{"compound": "rhombohedral lanthanum aluminate", "space_group": "R3̄c", "system": "Gd(La)", "method": "r2SCAN meta-GGA", "Bader charge of the Gd atom in charge state 0 [e]": 2.21}